low quartz (silicon(IV) oxide), Li_i-Mg_Si associate, total magnetization (μB): 1 for q = +2, 2 for q = +1, metastable minimum for q = +1 by HSE06 (remark: it has rearranged away from the named sites; the same atoms are lower as another defect; a lower electronic state was found; one vibration describes it poorly; such barriers missed their lab check, and real ones can be far lower) => classical hole capture barrier at charge +1 from the configuration coordinate diagram 0.40 eV
loss of one H atom from adsorbed CH3CH2OH to the Ru(0001) surface, leaving CH3CH2O* and H*, at a CH2CHCH2 precoverage of 2.9 per nm², simulation cell of 1.02 nm² in the surface plane by RPBE//rev-vdW-DF2 (remark: not checked against measurements) => energy of reaction with all species adsorbed separately -0.38 eV
H2O2 adsorbed on bare bixbyite Y2O3(111), coverage 0.52 per nm², reacted: split into O2H (on Y) and H (on O), 1 O-H bond opened by RPBE-D3//r²SCAN+rVV10 (remark: other products may be lower) => reactive chemisorption energy, gas-phase reference (negative = exothermic) -2.38 eV
a-In-Ga-O (cation ratio In:Ga = 1:2), O atom (bonded to 3 Ga; 2.65 Å from the defect) at interstitial H (charge -1; as H on metal; nearest metals Ga at 1.5 Å, Ga at 2.5 Å, Ga at 3.0 Å, Ga at 3.1 Å and Ga at 3.3 Å) by LAK on r²SCAN geometries (remark: such values missed their lab check; a learned potential made the glass; usually not the lowest form at this charge) => oxygen-17 quadrupolar coupling C_Q 6.28 MHz
bare Co(0001), ordered monolayer of the phosphonic acid C18H39O3P (R-PO(OH)2 → RPO3H* + ½ H2, R = octadecyl), 3.81 molecules per nm², 1 per cell by optB88-vdW on rev-vdW-DF2 geometries (remark: not checked against measurements) => energy of reaction per attached molecule starting from the unfunctionalised substrate and the gas (negative if downhill) -3.79 eV
a-InGaZnO (In:Ga:Zn = 2:1:2), O atom (bonded to 3 In and 1 Ga; 3.70 Å from the defect) at an O vacancy holding one H (charge +1; as H on metal; the missing O was bonded to 2 In and 1 Ga; nearest metals In at 2.0 Å, Ga at 2.0 Å, In at 2.1 Å, Ga at 3.2 Å and Zn at 3.6 Å) by HSE06 on r²SCAN geometries (remark: such values missed their lab check; a learned potential made the glass; includes a lasting rearrangement of the glass) => oxygen-17 quadrupolar coupling C_Q 2.02 MHz
rutile GeO2 (P42/mnm), interstitial Pd by HSE06 => shortest Pd–O bond length, q = +4 1.89 angstrom, shortest Pd–O bond length, q = +3 1.89 angstrom, shortest Pd–O bond length, q = +2 1.89 angstrom, shortest Pd–O bond length, q = +1 1.95 angstrom, shortest Pd–O bond length, q = 0 1.98 angstrom
inward diffusion of B at the Si-terminated (021) face of the C49 phase of TiSi2, axes a < c < b, 1.2 B atoms/nm², from its most stable site on the surface to that up to 2.37 Å deep by RPBE on rescaled rev-vdW-DF2 geometries (remark: not checked against measurements; the real surface would probably be partly covered by its own adatoms; the saddle leads to a state with a displaced host atom) => zero-point-exclusive overall barrier height 1.42 eV
wurtzite AlN (P63mc), Si on Al's site next to a vacancy of Al, charge -1, spin 1/2, about C1 symmetry, nucleus: N with 3 Al at 1.87 to 1.88 Å, with the most spin by HSE06 => ¹⁴N isotropic hyperfine coupling constant 29.4 MHz, nitrogen-14 anisotropic hyperfine parameter (A∥ − a)/2 37.4 MHz, ¹⁴N nuclear quadrupole coupling constant 5.51 MHz, η_EFG 0.04, spin-up minus spin-down electron count in the atom's Voronoi cell 0.830 electrons, PAW-sphere s spin population of the atom 0.021 electrons
α-aluminum(III) oxide, V_Al-Ga_Al associate, charge -2, spin 1/2, about C1 symmetry, nucleus: Al with 6 O at 1.83 to 2.00 Å, 2.0 Å from the atom with the most spin by PBEsol on HSE06 geometries => ²⁷Al quadrupolar coupling constant 3.83 MHz, spin-up minus spin-down electron count in the atom's Voronoi cell -0.004 electrons
hydroxylated rutile SnO2(110) with terminal OH at 4.7 nm⁻² and bridging OH at 4.7 nm⁻², reaction O-GaEt2* + H2O → O-GaEt(OH)* + C2H6 (co-reactant's ligand exchange; following O-H* + GaEt3 → O-GaEt2* + C2H6; the grafted Ga is bonded to one O and one OH of the surface), 1.29 nm² slab cell by HSE06-D3(BJ)//r²SCAN+rVV10 (remark: r2SCAN+rVV10 missed its lab check on barriers; sensitive to the slab's thickness) => forward reaction barrier from the adsorbed state 1.31 eV, ETS relative to separated reactants 0.58 eV, backward barrier from an intermediate 2.04 eV
S at the coincidence interface of Ir(111) with N-terminated WC-type TaN(0001), most stable interstitial site, one solute atom per 1.02 nm², matched at 16:13 surface cells, rotated by 13.9°, TaN strained by 2.7% and 2.7% by r2SCAN (remark: not checked against measurements; an idealized interface, with no sites tried inside the TaN) => segregation energy relative to a substitutional site in bulk Ir (negative = favorable segregation) -2.38 eV